First-principles data

crystal & functional & remark & result \\
\hline
one Cl atom on a free-standing graphene sheet with a 21.8° pentagon–heptagon tilt boundary & r2SCAN+rVV10 & r2SCAN+rVV10 missed the one such barrier measured; bonds of the sheet break open; a lower site may be missing; the atom probably desorbs more easily than it passes & barrier to pass through the sheet from where it lands 8.60 eV \\
one Cd atom on free-standing monolayer 1H-WS2 with O in place of one S of the upper face & HSE06+rVV10 on r2SCAN+rVV10 geometries & not checked against measurements & barrier to pass through the sheet from where it lands (from above) 8.05 eV; barrier to pass through the sheet from where it lands (from below) 7.91 eV \\